Calculated properties

Au(111)/1L-α-In$_2$Se$_3$ (tetrahedral In down) junction / r²SCAN+rVV10 with HSE06 band edges (remark: this method failed a lab check: a barrier's change between two contacts, against spectra) / n-SBH: 0.510 eV / p-SBH: 1.03 eV
Pd(110)/1L-HfSe$_2$ junction / r²SCAN+rVV10 with HSE06 band edges (remark: this method failed a lab check: a barrier's change between two contacts, against spectra) / n-SBH: 0.403 eV / p-SBH: 0.733 eV
interface between Y and InAlP$_2$(001) / r²SCAN with HSE06 band edges (remark: this method failed a lab check: a barrier's change between two contacts on one III–V crystal; this method failed a lab check: a barrier's change between two nitrides or other such compounds on Si or Ge) / n-SBH: 0.989 eV / p-SBH: 1.24 eV
Fm-3m Cu(110) on Fm-3m Rb2SnCl6(111), fit 3 / r²SCAN+rVV10 with HSE06 band edges (remark: this method failed a lab check: a barrier's change between two metals on one substrate) / n-SBH: 0.197 eV / p-SBH: 3.58 eV
cubic YSe(100) contact on trigonal Ce$_2$N$_2$Se(01$\bar{1}$1) / r²SCAN+rVV10 with HSE06 band edges (remark: this method failed a lab check: a barrier's change between two metals on one substrate) / n-SBH: 0.540 eV / p-SBH: 1.34 eV
interface between Ba and ZnS(110) / r²SCAN with HSE06 band edges (remark: this method failed a lab check: a barrier's change between two contacts on one III–V crystal; this method failed a lab check: a barrier's change between two nitrides or other such compounds on Si or Ge) / n-SBH: 1.10 eV / p-SBH: 2.26 eV
P-6m2 WN(0001) on Cm AlGa3N4(010) [wurtzite (11-20)] / r²SCAN+rVV10 with HSE06 band edges (remark: this method failed a lab check: a barrier's change between two metals on one substrate) / n-SBH: 0.375 eV / p-SBH: 3.36 eV
face-centered cubic Pb(110) contact on monoclinic AlNbO$_4$(001) / r²SCAN+rVV10 with HSE06 band edges (remark: this method failed a lab check: a barrier's change between two metals on one substrate) / n-SBH: 0.389 eV / p-SBH: 4.73 eV
hexagonal VP(10$\bar{1}$0) contact on cubic CdSe(110), fit 2 / r²SCAN+rVV10 with HSE06 band edges (remark: this method failed a lab check: a barrier's change between two metals on one substrate) / n-SBH: -0.0489 eV / p-SBH: 1.44 eV
CsCl-type VTc(100) contact on cubic Ca$_3$SnO(100) / r²SCAN+rVV10 with HSE06 band edges (remark: this method failed a lab check: a barrier's change between two metals on one substrate) / n-SBH: 0.715 eV / p-SBH: -0.474 eV
Cr(110) on MgO(001) (rock salt structure) / r²SCAN+rVV10 with HSE06 band edges / n-SBH: 2.76 eV
α-Ta(110) contact on rhombohedral RbLaO$_2$(10$\bar{1}$4) / r²SCAN+rVV10 with HSE06 band edges (remark: this method failed a lab check: a barrier's change between two metals on one substrate) / n-SBH: 0.980 eV / p-SBH: 3.77 eV
Re on ZnTe(001) / r²SCAN with HSE06 band edges (remark: this method failed a lab check: a barrier's change between two contacts on one III–V crystal; this method failed a lab check: a barrier's change between two nitrides or other such compounds on Si or Ge) / n-SBH: 1.66 eV / p-SBH: 0.298 eV
Fm-3m TiN(100) on R-3m Ba2PCl(10-14) / r²SCAN+rVV10 with HSE06 band edges (remark: this method failed a lab check: a barrier's change between two metals on one substrate) / n-SBH: 0.447 eV / p-SBH: 1.37 eV
monoclinic Ni$_3$Sn$_4$(100) contact on orthorhombic Sr$_2$PdO$_3$(001) / r²SCAN+rVV10 with HSE06 band edges (remark: this method failed a lab check: a barrier's change between two metals on one substrate) / n-SBH: 0.469 eV / p-SBH: 1.56 eV
Fm-3m Co2MnSi(110) on P21/c Pb2O3(100) / r²SCAN+rVV10 with HSE06 band edges (remark: this method failed a lab check: a barrier's change between two metals on one substrate) / n-SBH: 0.954 eV / p-SBH: 1.03 eV